## CoPd in R-3m, -0.75% biaxial strain in the (10-10) plane
DFT-PBEsol results
(10-10) out-of-plane strain: 0.653 %